First-principles data

1. Ca on AlGaSb2(110): r2SCAN with HSE06 band edges (remark: this method failed a lab check: a barrier's change between two contacts on one III–V crystal; this method failed a lab check: a barrier's change between two nitrides or other such compounds on Si or Ge) n-type Schottky barrier 0.0194 eV, p-type Schottky barrier 0.828 eV
2. Fm-3m ZrB12(110) on R-3 BiI3(01-12): r2SCAN+rVV10 with HSE06 band edges (remark: this method failed a lab check: a barrier's change between two metals on one substrate) n-type Schottky barrier 0.674 eV, p-type Schottky barrier 1.33 eV
3. TaN(10-10) [P-6m2] on cubic RbF(100): r2SCAN+rVV10 with HSE06 band edges (remark: this method failed a lab check: a barrier's change between two metals on one substrate) n-type Schottky barrier 4.20 eV, p-type Schottky barrier 3.54 eV
4. face-centered cubic Au(100) on hexagonal CdSe(10-10), lattice match 4: r2SCAN+rVV10 with HSE06 band edges (remark: this method failed a lab check: a barrier's change between two metals on one substrate) n-type Schottky barrier 0.274 eV, p-type Schottky barrier 1.18 eV; vs experimental value: Au on CdSe: Schottky barrier for electrons = 0.49 eV (300 K, n-type)
5. Mn5Si3-type Ti5Si3(10-10) on columbite-type CaNb2O6(010): r2SCAN+rVV10 with HSE06 band edges (remark: this method failed a lab check: a barrier's change between two metals on one substrate) n-type Schottky barrier 0.725 eV, p-type Schottky barrier 4.56 eV
6. fcc Cu(100) on HfO2(010) [Pbca]: r2SCAN+rVV10 with HSE06 band edges (remark: this method failed a lab check: a barrier's change between two metals on one substrate) n-type Schottky barrier 1.81 eV, p-type Schottky barrier 4.20 eV
7. tetragonal Mo2N(101) on tetragonal CdZnTe2(100) [zincblende (110)]: r2SCAN+rVV10 with HSE06 band edges (remark: this method failed a lab check: a barrier's change between two metals on one substrate) n-type Schottky barrier 0.389 eV, p-type Schottky barrier 1.14 eV
8. Fm-3m Cu(100) on P4/nmm CaHBr(001): r2SCAN+rVV10 with HSE06 band edges (remark: this method failed a lab check: a barrier's change between two metals on one substrate) n-type Schottky barrier 1.43 eV, p-type Schottky barrier 3.73 eV
9. cubic Fe(111) on orthorhombic SrZnO2(001): r2SCAN+rVV10 with HSE06 band edges (remark: this method failed a lab check: a barrier's change between two metals on one substrate) n-type Schottky barrier 1.49 eV, p-type Schottky barrier 2.36 eV
10. Zn(0001) contact to SnSe2 monolayer: r2SCAN+rVV10 with HSE06 band edges (remark: this method failed a lab check: a barrier's change between two contacts, against spectra) n-type Schottky barrier 0.0437 eV, p-type Schottky barrier 1.39 eV
11. TiSi2(021) [Cmcm] on hexagonal PrBr3(10-10): r2SCAN+rVV10 with HSE06 band edges (remark: this method failed a lab check: a barrier's change between two metals on one substrate; 4f levels left out) n-type Schottky barrier 0.993 eV, p-type Schottky barrier 3.32 eV
12. Im-3m K(110) on R-3m RbLaO2(10-14): r2SCAN+rVV10 with HSE06 band edges (remark: this method failed a lab check: a barrier's change between two metals on one substrate) n-type Schottky barrier 1.75 eV, p-type Schottky barrier 2.99 eV